DFT results

DFT (PBEsol) run on F at the Σ5 (001) twist grain boundary in fcc Rh, one solute atom per 0.72 nm² (remark: only its sign in r2SCAN was checked against measurements) finished: change in Griffith work of interfacial separation per solute atom (Rice-Wang, negative if embrittling), solute kept at the site where cleavage finds it = -2.18 eV
r2SCAN meta-GGA run on amorphous In-Ga-Zn oxide (In:Ga:Zn = 1:3:2), O atom (bonded to 2 In, 1 Ga and 1 Zn; 3.86 Å from the defect) at an O vacancy (charge 0; the missing O was bonded to 1 In, 1 Ga and 1 Zn; nearest metals Zn at 1.7 Å, In at 2.0 Å, Ga at 2.6 Å, Zn at 3.2 Å and Ga at 3.6 Å) (remark: such values missed their lab check; a learned potential made the glass) finished: C_Q (e²qQ/h) of ¹⁷O = -3.90 MHz, EFG tensor asymmetry = 0.81
r2SCAN (VASP) run on GaAs (gallium arsenide) (F-43m), substitutional As on the Ga site at the (111) intrinsic stacking fault, 0 charge state, referenced to the corresponding site in the bulk (remark: not checked against measurements) finished: segregation energy in a hexagonally stacked layer 0.4 Å from the fault centre towards the cation face = -0.180 eV, site energy at 2.9 Å from the fault center toward the anion face (hexagonal stacking) = -0.044 eV, relative energy of the site with local cubic stacking 3.7 Å from the fault midplane on the cation-face side = -0.111 eV, relative energy of the site with local cubic stacking 10.2 Å from the fault midplane on the cation-face side = -0.006 eV
B3LYP-D4/C-PCM with 12 explicit outer waters run on aqueous [Cu(NO3)(H2O)3], tetrahedral, singlet, ligand bound by 1 O; ligand, in any protonation state: nitrate finished: ⟨r(Cu–O_lig)⟩ = 2.007 angstrom, average Cu–O_w bond distance = 2.210 angstrom, number of hydrogen bonds donated to outer-sphere water molecules = 6, no. of H-bonds accepted from outer H₂O = 6